Simulation summary

According to ωB97X-D3(BJ), gaseous S(NMe2)2⁺ (doublet, cation of: bis(dimethylamido)sulfur) has a length of the shortest bond between central S and ligand N of 1.597 Å, a longest center-to-ligand S–N distance of 1.658 Å and an angle N-S-N of 108 deg.